r²SCAN+rVV10 gives an iron-for-manganese substitution (Fe$_{\mathrm{Mn}}$) in quadruple perovskite CaCu$_{3}$Mn$_{4}$O$_{12}$ (12.5% Fe doping) a net spin moment of the cell of 31 μB and a largest spin moment on one atom of 3.778 μB.
hybrid DFT (HSE06) predicts that a neutral vacant aluminum site (Vac$_{\mathrm{Al}}$) (site 1 of 3) in Al$_{3}$As$_{4}$In (P$\bar{4}$m2, #115) (32-atom supercell, elemental reference states) (remark: doubtful: it includes the strain energy of another functional's geometry) has a defect formation energy of 4.46 eV.
DFT-PBEsol predicts that a (001) surface slab of C$_{5}$NbTa$_{4}$ (approximately 9 Å thick) has a work function of 3.58 eV.
r²SCAN+D3(BJ) predicts that Ag$_{3}$Y$_{4}$Zn (P4/mmm, #123) (remark: doubtful: it includes the strain energy of another functional's geometry) has an energy of formation of -0.35 eV/atom.